First-principles data

AgAs$_{2}$AuBa$_{2}$ in P-6m2, #187 was studied in PBEsol, where its DOS near E$_{F}$ (about ±0.4 eV) equals 0.122 states/eV per atom.

CaVB4 in P6/mmm was studied in PBEsol, where its DOS near E$_{F}$ (about ±0.4 eV) equals 0.337 states/eV per atom.